At the r2SCAN+rVV10 level, the reaction O-Sn(NMe2)3* + OH → O-Sn(NMe2)2(NMeCH2)* + H2O (hydrogen abstraction by a radical; following O-H* + Sn(NMe2)4 → O-Sn(NMe2)3* + HNMe2; the grafted Sn is bonded to one O of the surface) on hydroxylated (101) surface of α-cristobalite SiO2, 4.9 OH nm⁻², all single silanols (1.63 nm² slab cell) shows a O-H distance at the transition state (a bond that the reaction forms) of 1.30 Å, a C-H distance at the transition state (a bond that the reaction breaks) of 1.33 Å and a lower bound on the transition state's imaginary frequency of 1016 cm-1. According to r2SCAN+rVV10, the reaction CF3COOH → C2OF3* + O* + H* (in which further bonds part too) on Mo (110), bare (lateral cell area: 1.12 nm²) has a O-H distance at the transition state (a bond that the reaction breaks) of 1.26 Å, a lower bound on the transition state's imaginary frequency of 1406 cm-1 and a zero-point correction to the transition-state energy (relative to the separated reactants) of -0.22 eV. At the r2SCAN+rVV10 level, the reaction EtOH → OEt* + H* (by O-H scission; EtOH = ethanol) on Ru (0001), bare (lateral cell area: 1.01 nm²) shows a O-H distance at the transition state (a bond that the reaction breaks) of 1.42 Å and a lower bound on the transition state's imaginary frequency of 1228 cm-1.